formula	space group	functional	result
Mo₄Al₃	I4/mmm	r²SCAN	permittivity at 633 nm (ε1) 19; permittivity at 633 nm (ε2) 22
AmO2F2	R-3m	r2SCAN+rVV10 shifted to the HSE06 gap	onset of direct absorption at 1 per μm 5.37 eV; calculated onset above band gap 1.01 eV; onset of direct absorption at 10 per μm 5.72 eV; direct absorption at 589 nm 0.00 per μm; efficiency of an ideal solar cell 0.5 μm thick by direct absorption 0.0 %